Computed values

ordered Sn0.75Ge0.25Se in #6, -1% biaxial strain in the (001) plane by optB88-vdW => hole eff. mass (directional harmonic avg.) 0.279 m_e, E(ε) − E(0) 1.478 meV/atom, avg. in-plane stress (+ = tension) -0.838 GPa
Al6TeSe3S2, sheet by PBEsol (remark: doubtful) => electron affinity χ 3.98 eV
beryllium in #194 by r2SCAN => minimum optical phonon frequency ω_min at the Γ point (imaginary modes negative) 475.5 cm^-1
ordered Ge0.25Si0.75 in #156 by GFN1-xTB (tight binding) => atomic volume 22.6 Å^3/atom
BaCa2PbO in #123, -0.5% biaxial strain in the (100) plane by SevenNet-0 (machine-learned potential) => minimum optical phonon frequency ω_min at the Γ point (imaginary modes negative) 27.35 cm^-1
FeCo3 in #25, -3% biaxial strain in the (010) plane, other dimensions held by optB86b-vdW => magnetization M 1.72 μB/atom
B2 ScRu, +1.5% biaxial strain in the (001) plane, other dimensions held by CHGNet 0.3.0 (machine-learned potential) => E(ε) − E(0) 8.405 meV/atom, avg. in-plane stress (+ = tension) 4.897 GPa
NbMoN2 in #164 by WC (remark: doubtful: it includes the strain energy of another functional's geometry) => heat of formation -1.09 eV per atom
W3ReS2Se6 in #6 by LDA (remark: doubtful: it includes the strain energy of another functional's geometry) => heat of formation -0.59 eV per atom
Co5Cu3 in #42, -1.5% biaxial strain in the (010) plane by PBEsol => atomic volume 10.5 Å^3/atom
ordered Hf1.5Ti0.5N in #38, -1.2% uniaxial strain along [001] by PBE => near-Fermi-level density of states (DOS, window half-width ≈ 0.2 eV) 0.438 states/eV per atom, E(ε) − E(0) 2.059 meV/atom, uniaxial tensile stress (negative in compression) -3.779 GPa
ordered PbSe0.25Te0.75 in #123 by r2SCAN => theoretical band-gap energy 0.65 eV
MoPtSe4 in #187 by r2SCAN => near-Fermi-level density of states (DOS, window half-width ≈ 0.2 eV) 0.550 states/eV per atom
Ag2Cd in #71 by PBE => lattice parameter a 3.048 Å, b-axis lattice constant 4.142 Å, unit-cell parameter c 8.971 Å, mass per unit volume 9.624 g/cm^3, average nearest-neighbor distance ⟨dNN⟩ 2.968 Å, shortest Cd–X distance (X in the first shell) 2.979 Å
ordered RuCl1.5Br1.5 in #38 by rVV10 => near-Fermi-level density of states (DOS, window half-width ≈ 0.2 eV) 0.740 states/eV per atom
ordered Mg0.5Zn0.5Se in #156 by PBE => electron band mass 0.14 m_e